When the reaction [C4H7O2]* + HfCl4 → Cl* + [C4H7O2]HfCl3* at a full inhibitor layer of butanoic acid (bound by nPrCOOH + OH* → C4H7O2* + H2O; 5.0 per nm²) on a-HfO2 with a surface OH coverage of 6.7 per nm² (1.19 nm² cell) is calculated with r2SCAN+rVV10 (remark: not checked against measurements; in the adsorbed product the ligand only bridges to the surface; one patch of a glass that a learned potential made), the reaction energy (from the separated reactants to the adsorbed products) is -0.23 eV. We ran r2SCAN+rVV10 on the reaction N-H* + HfCp(NMe2)3 → N-Hf(NMe2)3* + CpH (HfCp(NMe2)3 = (cyclopentadienyl)tris(dimethylamido)hafnium) on a-Si3N4 slab terminated by NH2 (4.3 nm⁻²) and NH (4.3 nm⁻²) (1.16 nm² cell) (remark: not checked against measurements; its edge-sharing tetrahedra may be unusually reactive; one patch of a glass that a learned potential made; the slab has a lower form) and found that its reaction energy (from the separated reactants to the adsorbed products) is -0.54 eV, its reaction energy (from the separated reactants to the separated products) is -0.12 eV and its desorption energy of the gaseous product is 0.42 eV. We ran optB88-vdW//r2SCAN+rVV10 on the reaction Ru(tmm)(CO)3 → Ru(tmm)(CO)2* + CO (Ru(tmm)(CO)3 = tricarbonyl(trimethylenemethane)ruthenium) on silicon (100)-(2×1) surface in which every dimer carries one NH2 group and one hydrogen atom (NH2 always on the same side of the row) (1.18 nm² cell) (remark: not checked against measurements) and found that its reaction energy (from the separated reactants to the adsorbed products) is 0.23 eV, its reaction energy (from the separated reactants to the separated products) is 0.47 eV and its desorption energy of the gaseous product is 0.24 eV. We ran optB88-vdW//r2SCAN+rVV10 on the reaction MoO2Cl2 → MoO2Cl2* (between the inhibitors) at a full inhibitor layer of CF3C2H4SH (bound by CF3C2H4SH → C3H4SF3* + ½ H2; 5.9 per nm²) on bare Mo(110) (1.54 nm² cell) (remark: not checked against measurements; other bonds change too; the inhibitors move aside, over an unknown barrier) and found that its reaction energy (from the separated reactants to the adsorbed products) is -1.88 eV. We ran optB88-vdW//r2SCAN+rVV10 on the reaction [C5H14NSi]* + HfCl4 → Cl* + [C5H14NSi]HfCl3* at a full inhibitor layer of (dimethylamino)trimethylsilane (bound by SiMe3(NMe2) → SiC5H14N* + ½ H2; 1.9 per nm²) on Cu (110), bare (1.08 nm² cell) (remark: not checked against measurements) and found that its reaction energy (from the separated reactants to the adsorbed products) is -1.08 eV. When the reaction C8H10N* + H2 → PhNMe2 + H* at a full inhibitor layer of N,N-dimethylaniline (bound by PhNMe2 → C8H10N* + ½ H2; 1.9 per nm²) on Ru (0001), bare (1.57 nm² cell) is calculated with rev-vdW-DF2//r2SCAN+rVV10 (remark: r2SCAN+rVV10 missed its lab check on layers' densities and losses), the reaction energy (from the separated reactants to the adsorbed products) is -0.67 eV, the reaction energy (from the separated reactants to the separated products) is 1.42 eV and the desorption energy of the gaseous product is 2.08 eV. When the reaction RuEt(CO)2* + H2 → RuH(CO)2* + C2H6 on hydroxylated monoclinic ZrO2(-111), with 4.5 bridging OH per nm², carrying the product of O-H* + RuCpEt(CO)2 → O-RuEt(CO)2* + CpH (1.33 nm² cell) is calculated with r2SCAN+rVV10 (remark: not checked against measurements; the reference surface relaxed to a lower form), the reaction energy (from the separated reactants to the adsorbed products) is -0.76 eV, the reaction energy (from the separated reactants to the separated products) is -0.39 eV, the reaction energy (from the separated reactants to the separated products, with the surface annealed) is -0.71 eV and the desorption energy of the gaseous product is 0.37 eV. We ran rev-vdW-DF2//r2SCAN+rVV10 on the reaction MoCl5 → MoCl4* + Cl* at a full inhibitor layer of bis(dimethylamino)dimethylsilane (bound by SiMe2(NMe2)2 + H* → SiC4H12N* + C2H7N; 2.0 per nm²) on Mo native oxide, modeled as a-MoO3 with 4.1 OH/nm² (1.46 nm² cell) (remark: not checked against measurements; a product has no bond to the surface, and might desorb; a surface atom is drawn up, over an unknown barrier; one patch of a glass that a learned potential made) and found that its reaction energy (from the separated reactants to the adsorbed products) is -1.36 eV.